Mg_Cu at the θ-CuAl2(001) (Al-terminated)/bilayer-graphene coincidence interface (one solute atom per 1.08 nm², matched at 3:20 surface cells, rotated by 15°, graphene strained by 3.5% and -0.4%) was studied in r2SCAN+rVV10 (remark: the same calculation in r2SCAN missed its lab check; an idealized interface, with no sites tried inside the graphene; a lower, rearranged form isn't counted; may depend strongly on the coverage; a lower, rearranged form on a fracture surface isn't counted), where its Rice-Wang change in the work of separation per solute atom (negative if embrittling) (solute on the graphene fracture surface) equals 1.48 eV and its change in the work of separation per area (solute on the graphene fracture surface) equals 0.22 J/m².

Within rev-vdW-DF2, *RhCl2 → *RhCl + *Cl over Rh(100) (remark: this method puts whole depositions too far uphill) is found to have a reaction energy (each species adsorbed separately) of -0.19 eV.

Within one-shot HSE06 on r2SCAN+rVV10 orbitals and geometries, a free-standing (111) film of 5 cation layers cut from polar orthorhombic (Pca21) HfO2 (polar axis c, with 4 × (O replaced by 2 F) on each face per 45 Å² cell) (remark: not checked against measurements) is found to have a change in ionisation energy from the bare film (from the bulk band edge, mean of both faces) of 1.43 eV.

Within r2SCAN+rVV10//rev-vdW-DF2, SiH2Cl2(ads) → SiHCl2(ads) + H(ads) on iPr-dad-precovered (0.6 nm⁻²) Ni/Si-terminated NiSi(111) (1.54 nm² cell, iPr-dad: 1,4-diisopropyl-1,4-diazabutadiene) (remark: the same calculation in rev-vdW-DF2 missed its lab check on clean surfaces' barriers; the clean surface's cell may differ in width; it binds differently on the clean surface) is found to have an energy of the transition state less that on the clean surface, both relative to the gas of 0.11 eV.